Simulation summary

Task: estimate the SevenNet-0+D3(BJ) (machine-learned potential) result for trigonal AlGaAs2 (P3m1, No. 156) (+2% biaxial strain in (0001), no Poisson relaxation).
Answer: strain energy 8.914 meV atom⁻¹ and average in-plane normal stress (+ tensile, − compressive) 2.972 GPa

Task: estimate the DFT (PBEsol) result for alpha-AlNaO2 (+1% [1-100] uniaxial strain).
Answer: strain energy 0.868 meV atom⁻¹ and applied uniaxial stress (σ > 0 for tension) 2.921 GPa

Q: What does MS2 give for gamma-CuCl (+1.5% (110) biaxial strain)?
A: The strain energy is 1.003 meV atom⁻¹ and the average in-plane normal stress (+ tensile, − compressive) is 0.661 GPa.

Task: estimate the DFT (PBE) result for SiGe (P63mc) (+1.5% shear strain between [11-20] and [1-100]).
Answer: strain energy 0.892 meV atom⁻¹ and tangential stress 0.875 GPa

Task: estimate the SevenNet-l3i5 (machine-learned potential) result for trigonal Sn6CuAu5 (P-3m1, No. 164) (-1.6% (0001) biaxial strain).
Answer: strain energy 2.624 meV atom⁻¹ and average in-plane normal stress (+ tensile, − compressive) -1.102 GPa

Task: estimate the SevenNet-0+D3(BJ) (machine-learned potential) result for monoclinic Zr3HfS2Se6 (Pm, No. 6) (-1.5% [010] uniaxial strain).
Answer: strain energy 1.433 meV atom⁻¹ and applied uniaxial stress (σ > 0 for tension) -1.311 GPa

Task: estimate the DFT (PBEsol) result for monoclinic AlIn3Sc3N7 (Cm, No. 8) (+3% (001) biaxial strain).
Answer: strain energy 25.24 meV atom⁻¹ and average in-plane normal stress (+ tensile, − compressive) 11.57 GPa

Task: estimate the MACE-MPA-0 (machine-learned potential) result for orthorhombic Pb2SeTe (Pmc2_1, No. 26) (-1.5% (100) biaxial strain).
Answer: strain energy 2.377 meV atom⁻¹ and average in-plane normal stress (+ tensile, − compressive) -0.783 GPa

Q: What does MACE-MPA-0 (machine-learned potential) give for In2Al3NP4 (Cm) (+2% biaxial strain in the (010) plane)?
A: The strain energy is 8.626 meV atom⁻¹ and the average in-plane normal stress (+ tensile, − compressive) is 3.365 GPa.

Q: What does DFT (PBEsol) give for cubic Na3PS4 (I-43m, No. 217) (uniaxial ε_[111] = +4.5%, ε⊥ = 0)?
A: The strain energy is 2.517 meV atom⁻¹ and the applied uniaxial stress (σ > 0 for tension) is 1.151 GPa.

Q: What does MACE-MPA-0 (machine-learned potential) give for BaPt5 (P6/mmm) (-1.5% biaxial strain in the (0001) plane, other dimensions held)?
A: The strain energy is 9.408 meV atom⁻¹ and the average in-plane normal stress (+ tensile, − compressive) is -5.260 GPa.

Task: estimate the SevenNet-0 (machine-learned potential) result for cubic Ti3Sb (Pm-3n, No. 223) (uniaxial ε_[001] = -2.4%, ε⊥ = 0).
Answer: strain energy 5.689 meV atom⁻¹ and applied uniaxial stress (σ > 0 for tension) -4.309 GPa

Task: estimate the PET-OMat-S (machine-learned potential) result for In2AlSb3 (I-4m2) (-0.5% biaxial strain in the (001) plane).
Answer: strain energy 0.293 meV atom⁻¹ and average in-plane normal stress (+ tensile, − compressive) -0.277 GPa

Task: estimate the EAM (force field) result for monoclinic Cu2AgPt (P2/m, No. 10) (+1% (001) biaxial strain).
Answer: strain energy 2.022 meV atom⁻¹ and average in-plane normal stress (+ tensile, − compressive) 2.321 GPa

Q: What does MEAM (force field) give for orthorhombic Al3Pd5 (Pbam, No. 55) (-1.5% (010) biaxial strain)?
A: The strain energy is 5.975 meV atom⁻¹ and the average in-plane normal stress (+ tensile, − compressive) is -4.747 GPa.

Task: estimate the PET-MAD-S 1.6+D3(BJ) (machine-learned potential) result for monoclinic Ge3Si3N8 (Pm, No. 6) (+1% (100) biaxial strain).
Answer: strain energy 2.829 meV atom⁻¹ and average in-plane normal stress (+ tensile, − compressive) 4.005 GPa

Q: What does r2SCAN meta-GGA give for rock-salt LaSb (Fm-3m) (+1% biaxial strain in the (001) plane)?
A: The strain energy is 3.052 meV atom⁻¹ and the average in-plane normal stress (+ tensile, − compressive) is 1.350 GPa.

Task: estimate the r2SCAN meta-GGA result for rutile GeO2 (P42/mnm) (+1.6% biaxial strain in the (001) plane).
Answer: strain energy 5.622 meV atom⁻¹ and average in-plane normal stress (+ tensile, − compressive) 5.814 GPa

Q: What does SevenNet-0 (machine-learned potential) give for W2MoGeSi5 (Cm) (-3% uniaxial strain along [001])?
A: The strain energy is 5.904 meV atom⁻¹ and the applied uniaxial stress (σ > 0 for tension) is -4.542 GPa.

Q: What does GFN1-xTB (tight binding) give for MoSSe (P-6m2) (+1% uniaxial strain along [0001], other dimensions held) (remark: doubtful: it relaxed to a cell whose proportions differ from the given one's by over 8%)?
A: The strain energy is 0.467 meV atom⁻¹ and the applied uniaxial stress (σ > 0 for tension) is 0.722 GPa.

Q: What does LDA (VWN) give for orthorhombic BN (Fmm2, No. 42) (uniaxial ε_[100] = +2.4%, ε⊥ = 0) (remark: doubtful: it includes the strain energy of another functional's geometry)?
A: The strain energy is 26.02 meV atom⁻¹.

Q: What does CHGNet 0.3.0+D3(BJ) (machine-learned potential) give for CdI2-type MgI2 (+2.4% biaxial strain in (0001), no Poisson relaxation)?
A: The strain energy is 4.696 meV atom⁻¹ and the average in-plane normal stress (+ tensile, − compressive) is 0.949 GPa.

Task: estimate the DFT (PBEsol) result for monoclinic Y2GeSiO7 (Cm, No. 8) (uniaxial ε_[001] = +2%, ε⊥ = 0).
Answer: strain energy 2.673 meV atom⁻¹ and applied uniaxial stress (σ > 0 for tension) 3.561 GPa

Q: What does PET-MAD-S 1.6+D3(BJ) (machine-learned potential) give for rhombohedral Al2YLaO6 (R32, No. 155) (+1.2% [11-20] uniaxial strain) (remark: doubtful: the cells may differ in a second way, such as a distortion that only some of them made, so their differences needn't come from the stated change)?
A: The strain energy is -0.669 meV atom⁻¹.

Q: What does rigid-ion Morse (force field) give for orthorhombic Si2GeO6 (C222, No. 21) (-2.4% biaxial strain in (001), no Poisson relaxation)?
A: The strain energy is 14.75 meV atom⁻¹ and the average in-plane normal stress (+ tensile, − compressive) is -6.867 GPa.

Task: estimate the Vashishta (force field) result for SiO2 (Ima2) (+3% shear strain between [001] and [100]).
Answer: strain energy 0.631 meV atom⁻¹ and tangential stress 0.394 GPa

Q: What does PET-MAD-S 1.6+D3(BJ) (machine-learned potential) give for In5AlP6 (Pm) (+1% biaxial strain in the (001) plane)?
A: The strain energy is 2.160 meV atom⁻¹ and the average in-plane normal stress (+ tensile, − compressive) is 1.398 GPa.

Q: What does SevenNet-l3i5 (machine-learned potential) give for monoclinic Bi4AsO4I (C2/m, No. 12) (+1.5% [100] uniaxial strain)?
A: The strain energy is 0.866 meV atom⁻¹ and the applied uniaxial stress (σ > 0 for tension) is 0.864 GPa.

Q: What does r2SCAN meta-GGA give for rock salt SrTe (Fm-3m, No. 225) (+1% [111] uniaxial strain)?
A: The strain energy is 0.360 meV atom⁻¹ and the applied uniaxial stress (σ > 0 for tension) is 0.430 GPa.

Q: What does DFT (PBEsol) give for orthorhombic Sn2Zn3Cu (Pmm2, No. 25) (+0.5% (100) biaxial strain) (remark: doubtful)?
A: The strain energy is 0.199 meV atom⁻¹.

Q: What does DFT (PBEsol) give for hexagonal Ge3Si (P-6m2, No. 187) (-1.5% [0001] uniaxial strain)?
A: The strain energy is 2.641 meV atom⁻¹ and the applied uniaxial stress (σ > 0 for tension) is -2.461 GPa.

Task: estimate the Stillinger-Weber (force field) result for zinc blende HgSe (+1.5% (001) biaxial strain).
Answer: strain energy 2.395 meV atom⁻¹ and average in-plane normal stress (+ tensile, − compressive) 0.899 GPa